CuSrGe (space group P6̄m2), Li substituting for Cu, 1 in 8; DFT (LDA); near-Fermi-level density of states (DOS, window half-width ≈ 0.4 eV): 0.598 states/eV per atom
Co₄Ru₄Si₃Ge (space group Pm); DFT (LDA); near-Fermi-level density of states (DOS, window half-width ≈ 0.4 eV): 1.036 states/eV per atom; spin polarization ratio near the Fermi energy: -5.53 %; maximum local spin moment: 0.345 Bohr magnetons
CsBr, (101̄0)-oriented slab, about 13 Å thick; N12; VBM depth below vacuum: 4.42 eV
In₂MgSr₃, (110)-oriented slab, about 9 Å thick; DFT-r2SCAN; electron work function: 3.11 eV
PdRb₂N₂O₄Cl₂ (space group Cmce); DFT-HSE06; calculated maximum gap around the Fermi energy: 3.031 eV; calculated energy gap between occupied and unoccupied states: 3.031 eV
ZrAuGa, (11-20) film, about 9 Å thick, with Zn for the outermost Au; DFT-PBEsol; ⟨d_NN⟩: 2.646 Å; height difference Δz between the highest and lowest atoms: 6.707 Å; distance from a substituted site to the nearest host atom in the film: 2.518 Å
LaScP2, (11-20) film, about 12 Å thick (on the ordered crystal's own axes), with Lu for the outermost La; DFT-PBEsol; ⟨d_NN⟩: 2.657 Å; height difference Δz between the highest and lowest atoms: 9.931 Å; distance from a substituted site to the nearest host atom in the film: 2.645 Å
VTi₃C₂Sb₂ (space group P3m1); TM; near-Fermi-level density of states (DOS, window half-width ≈ 0.2 eV): 0.503 states/eV per atom
AlBNP (space group Pmc21), neutral B-on-Al antisite, 64-atom cell; PBE0; calculated maximum gap around the Fermi energy: 2.375 eV; calculated energy gap between occupied and unoccupied states: 2.375 eV
NaCu2N (space group P4/mmm); MACE-MPA-0 (machine-learned potential); cell volume per atom: 17.0 Å³/atom
AgRbF₂ (space group R3̄m); DFT-PBEsol; length of lattice vector a: 4.096 Å; cell length c: 20.55 Å; theoretical density: 3.859 g/cm3; ⟨d_NN⟩: 2.199 Å; shortest interatomic distance: 2.014 Å
TiWN2 (space group P3m1), neutral N vacancy (next to 4 Ti), 32-atom cell, from the pure elements; DFT-HSE06 (remark: doubtful: it includes the strain energy of another functional's geometry); formation energy E_f: 3.16 eV
Nb₂Ta₆CN₃ (space group P2/m), neutral antisite Ta on the Nb sublattice, 24-atom cell; DFT-HSE06; near-Fermi-level density of states (DOS, window half-width ≈ 0.4 eV): 0.340 states/eV per atom
TlAcSe₂ (space group R3̄m), (112̄0) facet, 9.0 Å film; DFT-HSE06; calculated minimum direct band gap: 2.478 eV
In₂AuNi, (112̄0)-oriented slab, about 8 Å thick, with Sn for the outermost In; DFT-HSE06; calculated band gap: 0.00 eV
IrSb₂ (space group P2₁/c), (001) facet, 6.1 Å film; SCAN (remark: doubtful); electron work function: 4.34 eV
Ir6Sn2GeB6 (space group Fmmm); DFT-PBEsol; cell volume per atom: 12.4 Å³/atom
Al₅Pd₄Mn (space group P4/mmm); DFT-HSE06; net magnetization: 0.33 μB/atom
Pb₂Cs₂STe₂ (space group C2/m), (010) facet, 13.1 Å film; DFT-PBEsol; specific surface energy: 0.19 J/m2
Cd₅Se₃Te₂ (space group I4̄m2), (100) facet, 8.8 Å film; DFT (LDA); VBM depth below vacuum: 5.55 eV
In3Ga2Al3As8 (space group Cm), Se substituting for As (site 4 of 8), 1 in 24; DFT-r2SCAN; length of lattice vector a: 7.180 Å; unit cell dimension b: 4.142 Å; cell length c: 27.09 Å; mean dopant-site bond length (CN = 4): 2.605 Å; relative change in volume per atom: 0.844 %
TaScSr₂O₆ (space group C2/m), Nb substituting for Ta, 1 in 4; DFT-PBEsol; substitution energy E_sub: 0.71 eV
Al₂BAs₃ (space group I4̄m2), Zn substituting for B, 1 in 5; DFT-r2SCAN; length of lattice vector a: 3.834 Å; cell length c: 16.50 Å; mean dopant-site bond length (CN = 4): 2.509 Å; relative change in volume per atom: 2.610 %
beta-Ta₂N, (112̄0) facet, 7.9 Å film; r2SCAN+SOC; calculated band gap: 0.00 eV; vs measured: bulk Ta2N (hexagonal, P63/mmc): band gap = 0 eV (metallic, no gap)